compound, theory, work of separation [J/m²], shortest distance across [Å], interface dipole [eV]
Bi2Se3O10(100) (C2/c) covered by BaSe3(101) (P-42_1m), r²SCAN+rVV10, 0.46, 2.85, -0.19